How well do first-principles methods describe Cu6Zn3As4S12 (R3)?

Density
- expt.: 4.3 g/cm³ (nowackiite, single crystal, calculated from cell, X-ray)
- expt.: 4.38 g/cm³ (hexagonal, calculated from X-ray cell)
- calculated, r²SCAN+rVV10: 4.47 g/cm³
- calculated, r2SCAN: 4.4 g/cm³